First-principles data

Crystal; Case; Functional; Average Al–Al bond distance to the substrate before the kick [angstrom]; F–Al bond length to the surface before the recoil [angstrom]; r(Al–F) within the group, before the kick [angstrom]; net Bader charge on the group before the kick [e]; QTAIM charge of the kicked Al atom prior to the kick [e]; avg. Bader charge (bonded Al neighbors, pre-kick) [e]
initially adsorbate-free Al(111) slab with F added at an areal density of 4.8 nm⁻²; recoil ejection of AlF from the surface, kick along the outward normal to the group AlF as a whole with ligands that it shared with its neighbours, which has 8 Al-Al and 1 F-Al bonds to the surface and whose Al lies 4.36 Å below the highest atom, 0.83 nm² cell at 0 K; r²SCAN; 2.89; 1.72; 2.03; -0.49; 0.43; 0.35